DFT results

With rVV10, we obtain for BiSbSe2Te (P21/m) (remark: doubtful: the gap is so narrow that the bands may be inverted) a mean electron mass of 0.11 electron masses.
With MVS, we obtain for In₃Al₂As₅ (Imm2) a mean electron mass of 0.13 electron masses.
Calculations on PtN₂O₂ (R3̄m) with rev-vdW-DF2 yield a mean electron mass of 2.92 electron masses.
Calculations on MgThI₄Br₂ (C2/m) with HSE06+D3(BJ) yield a mean electron mass of 0.97 electron masses.
With WC, we obtain for Fr₂AgInCl₆ (Fm3̄m) a mean electron mass of 0.26 electron masses.
Calculations on Sc2InYN4 (P2/m) with PBEsol yield a mean electron mass of 0.27 electron masses.
Calculations on CsIrSe2 (P63/mmc) with r²SCAN yield a mean electron mass of 0.35 electron masses.
With LDA, we obtain for Cu2ZrCl6 (R3) (remark: doubtful) a mean electron mass of 2.56 electron masses.
Calculations on MgCd₃SeTe₃ (Pmm2) with PBEsol yield a mean electron mass of 0.08 electron masses.
With r2SCAN+D3(BJ)-ATM, we obtain for LuAl₃O₆ (R3) a mean electron mass of 0.42 electron masses.
Calculations on LiBiF₄ (I4₁/amd) with HSE12s yield a mean electron mass of 1.02 electron masses.
Calculations on SrMg₅As₄ (P3̄m1) with PBEsol yield a mean electron mass of 0.37 electron masses.
Calculations on Sc₂InAlN₄ (Pm) with r²SCAN yield a mean electron mass of 0.27 electron masses.
With TASK, we obtain for LaScO₂S (P4mm) a mean electron mass of 0.85 electron masses.
With r²SCAN, we obtain for InC₃O₆H₃ (R3m) a mean electron mass of 0.61 electron masses.
Calculations on Ca₃Al₂O₆ (I4/mmm) with LDA yield a mean electron mass of 0.56 electron masses.
With LDA (VWN), we obtain for AlB₄N₅ (I4̄) a mean electron mass of 0.41 electron masses.
Calculations on Ca₃S₂Se (Immm) with r²SCAN (remark: doubtful) yield a mean electron mass of 0.42 electron masses.
With mBEEF, we obtain for NaAsSe₂ (R3̄m) a mean electron mass of 0.18 electron masses.
Calculations on CaCd2ZnTe4 (R3m) with r2SCAN+D4 yield a mean electron mass of 0.14 electron masses.
Calculations on CaSnSi₂O₇ (C2) with r²SCAN yield a mean electron mass of 0.46 electron masses.
Calculations on In₅P₃Sb₂ (I4̄m2) with r²SCAN (remark: doubtful: the gap is so narrow that the bands may be inverted) yield a mean electron mass of 0.03 electron masses.
Calculations on FrTlIBr (P2/m) with PBEsol yield a mean electron mass of 0.41 electron masses.
Calculations on CsLiH₂ (R3m) with optB88-vdW yield a mean electron mass of 0.65 electron masses.